Computed values

- Al(CH3)3Cl* → Al(CH3)3* + Cl* on Cu(111): optB88-vdW//rev-vdW-DF2 (remark: the same calculation in rev-vdW-DF2 missed its lab check; only an estimate, as no saddle converged) intrinsic activation energy of the surface step, from the adsorbed reactant 0.17 eV
- Al(acac)Cl* → AlCl* + acac* on the Al/Sc-terminated Al3Sc(111) surface, acac: acetylacetonate: r2SCAN+rVV10//rev-vdW-DF2 (remark: the same calculation in rev-vdW-DF2 missed its lab check; DFT didn't follow the whole path) intrinsic activation energy of the surface step, from the adsorbed reactant 0.75 eV
- the reaction CCH2CH2CCCHCHC* → CCH2CH2C* + CCHCHC* on Ru(0001): rev-vdW-DF2 (remark: this method missed its lab check) intrinsic activation energy of the surface step, from the adsorbed reactant 0.73 eV
- the reaction Rh(acac)3* → Rh(acac)2* + acac* on Rh(111) precovered with 2.5 CH3 per nm², 1.57 nm² cell, acac: acetylacetonate: RPBE//rev-vdW-DF2 (remark: the layer rearranges into a higher form than its reference, and a lower one may exist; the search may have missed a lower arrangement of the layer; DFT didn't follow the whole path; the saddle is mainly another motion than the bond's breaking; the reactant is unbound in this method, so this means little) intrinsic activation energy of the surface step, from the adsorbed reactant 1.16 eV
- the reaction CH2C(O)CHCHCHCH* → CHCHCHCHC(CH)O* + H* on Ir(211): optB88-vdW//rev-vdW-DF2 (remark: the same calculation in rev-vdW-DF2 missed its lab check) intrinsic activation energy of the surface step, from the adsorbed reactant 0.74 eV
- the reaction SiCl2N(CH3)2* → SiClN(CH3)2* + Cl* on Si-terminated C49-TiSi2(021) (axes a < c < b): rev-vdW-DF2 (remark: this method missed its lab check; the barrier may be too low, as DFT didn't follow the whole path) intrinsic activation energy of the surface step, from the adsorbed reactant 0.10 eV
- surface reaction CHCC(ads) → CHC(ads) + C(ads) on Si-terminated PtSi(011) (lattice constants b < a < c): rev-vdW-DF2 (remark: this method missed its lab check; the surface itself rearranges) intrinsic activation energy of the surface step, from the adsorbed reactant 2.47 eV
- the reaction CHCHO* → C2H2* + O* on Ni(111): RPBE//rev-vdW-DF2 intrinsic activation energy of the surface step, from the adsorbed reactant 1.21 eV
- Al(N(CH3)2)3I* → Al(N(CH3)2)3* + I* on the Al-terminated θ-CuAl2(001) surface: rev-vdW-DF2 (remark: this method missed its lab check) intrinsic activation energy of the surface step, from the adsorbed reactant 0.82 eV
- the reaction Mo(CH3NCH2)(N(CH3)2)3* → Mo(N(CH3)2)3* + CH3NCH2* on Mo(111): RPBE//rev-vdW-DF2 (remark: the top lies below the separated reactants or products) intrinsic activation energy of the surface step, from the adsorbed reactant -0.04 eV
- surface dissociation step CH3C(O)CHC(CH2)O* + * → CH3C(O)CHCCH2* + O* on Al/Ir-terminated IrAl(110): r2SCAN+rVV10//rev-vdW-DF2 (remark: the same calculation in rev-vdW-DF2 missed its lab check) intrinsic activation energy of the surface step, from the adsorbed reactant 1.06 eV
- elementary step AlCl3I* + * → AlCl3* + I* on Al3Ta(110) with Al termination: rev-vdW-DF2 (remark: this method missed its lab check) intrinsic activation energy of the surface step, from the adsorbed reactant 0.53 eV
- CH2NCH2* → CH2N* + CH2* on Hf/N-terminated HfN(100): rev-vdW-DF2 (remark: this method missed its lab check; the program warned about an electronic state) intrinsic activation energy of the surface step, from the adsorbed reactant 1.07 eV
- reaction Ti(CH3NCH2)(N(CH3)2)2(Cp)* → Ti(N(CH3)2)2(Cp)* + CH3NCH2* on N/Ti-terminated TiN(100): r2SCAN+rVV10//rev-vdW-DF2 (remark: the same calculation in rev-vdW-DF2 missed its lab check) intrinsic activation energy of the surface step, from the adsorbed reactant 1.66 eV
- reaction Al(CH3)3* → Al(CH3)2* + CH3* on Al/Ni-terminated NiAl(110) precovered with 7.5 Cl per nm², cell cross-section 0.94 nm^2: RPBE//rev-vdW-DF2 (remark: the reactant is unbound in this method, so this means little) intrinsic activation energy of the surface step, from the adsorbed reactant 1.31 eV
- the reaction CH4* → CH3* + H* on Ni/Si-terminated NiSi(010) (axes b < a < c): RPBE//rev-vdW-DF2 intrinsic activation energy of the surface step, from the adsorbed reactant 1.52 eV, saddle-point energy with respect to the gaseous reactant 1.59 eV
- reaction Al(N(CH3)2)(EtCp)* → Al(EtCp)* + N(CH3)2* on Al/Co-terminated CoAl(110): optB88-vdW//rev-vdW-DF2 (remark: the same calculation in rev-vdW-DF2 missed its lab check) intrinsic activation energy of the surface step, from the adsorbed reactant 0.72 eV
- reaction SiCl* → Cl* + Si* on Si-terminated tetragonal MoSi2(112) precovered with 4.8 Si per nm², cell cross-section 1.24 nm^2: rev-vdW-DF2 (remark: this method missed its lab check on clean surfaces' barriers; the barrier may be far too high, as the path may not begin at the reactant's lowest pose; the surface itself rearranges; a lower path, on which other bonds change too, may exist) intrinsic activation energy of the surface step, from the adsorbed reactant 0.99 eV
- the reaction NbH3(Cp)* → NbH3* + (Cp)* on Si-terminated NbSi2(10-12): r2SCAN+rVV10//rev-vdW-DF2 (remark: the same calculation in rev-vdW-DF2 missed its lab check; the surface itself rearranges; only an estimate, as no saddle converged) intrinsic activation energy of the surface step, from the adsorbed reactant 3.19 eV
- splitting of SiCl2N(CH3)2* into N(CH3)2* and SiCl2* on the tetragonal WSi2(112) surface with silicon as the outermost layer: RPBE//rev-vdW-DF2 intrinsic activation energy of the surface step, from the adsorbed reactant 0.15 eV
- reaction NiCl* → Ni* + Cl* on Ni-terminated δ-Ni2Si(100) (axes b < a < c): RPBE//rev-vdW-DF2 intrinsic activation energy of the surface step, from the adsorbed reactant 0.21 eV
- reaction Ta(N(CH3)2)2(NH2)* → Ta(HN(CH3)2)(N(CH3)2)(NH)* on N-terminated ε-TaN(10-11): RPBE//rev-vdW-DF2 intrinsic activation energy of the surface step, from the adsorbed reactant 1.24 eV
- elementary step SiClN(CH3)2* → N(CH3)2* + SiCl* on Si-terminated RhSi(011) in the MnP structure (b < a < c setting): r2SCAN+rVV10//rev-vdW-DF2 (remark: the same calculation in rev-vdW-DF2 missed its lab check; the top lies below the separated reactants or products) intrinsic activation energy of the surface step, from the adsorbed reactant 0.64 eV
- the reaction acac* → CH3C(O)CHC(CH2)O* + H* on Si-terminated CoSi2(111), acac: acetylacetonate: rev-vdW-DF2 (remark: this method missed its lab check) intrinsic activation energy of the surface step, from the adsorbed reactant 0.60 eV
- decomposition of CH3NH2* to CH2NH2* and H* on the Sc/Si-terminated (010) surface of ScSi indexed with c < a < b: r2SCAN+rVV10//rev-vdW-DF2 (remark: the same calculation in rev-vdW-DF2 missed its lab check; the program warned about an electronic state) intrinsic activation energy of the surface step, from the adsorbed reactant 1.25 eV
- the reaction Ru(dmbd)(CO)3* → Ru(CH3C(CH)C(CH2)CH3)(CO)3* + H* on Ru/Si-terminated CsCl-type RuSi(110) precovered with 1.2 dmbd per nm², 1.7 nm² cell, dmbd: 2,3-dimethylbutadiene: r2SCAN+rVV10//rev-vdW-DF2 (remark: the same calculation in rev-vdW-DF2 missed its lab check on clean surfaces' barriers) intrinsic activation energy of the surface step, from the adsorbed reactant 1.13 eV, saddle-point energy with respect to the gaseous reactant 0.29 eV, transition-state energy relative to that on the clean surface, both referenced to the gas phase 0.20 eV
- the reaction Al(CH3CH(CH2)CH3)2Br* → Al(CH3CH(CH2)CH3)Br* + CH3CH(CH2)CH3* on Al-terminated γ-TiAl(110): rev-vdW-DF2 (remark: this method missed its lab check) intrinsic activation energy of the surface step, from the adsorbed reactant 0.09 eV, saddle-point energy with respect to the gaseous reactant -1.46 eV